When Sn2CdPb3Te6 (Amm2, #38) is calculated with rev-vdW-DF2, the formation energy per atom is -0.36 eV per atom.

We ran PET-MAD-S 1.6+D3(BJ) (machine-learned potential) on CaSrAsBr (R3m, #160) and found that its lowest Γ-point phonon frequency excluding acoustic modes (imaginary reported as negative) is 72.41 1/cm, its lattice thermal conductivity (κ_xx + κ_yy + κ_zz)/3 at 300 K is 1.579 W/m·K, its phonon thermal conductivity perpendicular to the c-axis at 300 K is 1.752 W/m·K, its phonon thermal conductivity along the c-axis at 300 K is 1.235 W/m·K and its average lattice thermal conductivity of the isotopically pure crystal at 300 K is 1.592 W/m·K.

We ran r2SCAN+D4 on AgRbCs4O2Te (P4/mmm, #123) and found that its maximum zone-centre vibrational frequency of the computational cell is 513.2 1/cm and its mixing energy relative to Cs5AgO2Te and Rb5AgO2Te in the P4/mmm structure is 7.412 meV/atom.

We ran N12 on Ga2Al5As4Sb3 (R3m) and found that its theoretical E_gap is 0.00 eV.

We ran LDA on TiZrS6 (Pm, #6) and found that its theoretical E_gap is 0.37 eV.

We ran PBEsol+D3(BJ) on BeLi2SiTe4 (I-4, #82) (under 6 GPa pressure) and found that its theoretical min. direct gap is 1.113 eV.

We ran r2SCAN on V2RbCsN4 (F-43m, #216) and found that its theoretical E_gap is 0.78 eV.

We ran WC on Mg2Pb2S3Se (Pmm2, #25) and found that its theoretical min. direct gap is 0.829 eV.

We ran r2SCAN+D3(BJ) on IBr (P21/c) (at 2 GPa) (remark: doubtful: it relaxed to a cell whose proportions differ from the given one's by over 8%) and found that its atomic volume is 33.1 A^3/atom.

When CoAuK2O4 (Pm, #6) is calculated with SevenNet-0 (machine-learned potential), the incompressibility is 37 GPa.

When Nb2Pt (P4/nmm) is calculated with PET-OMAD-S (machine-learned potential), the atomic volume is 16.9 A^3/atom.

When IrBaCsH6 (F-43m, #216) is calculated with PBEsol (remark: without LO-TO splitting), the ω_max(Γ) is 1990 1/cm.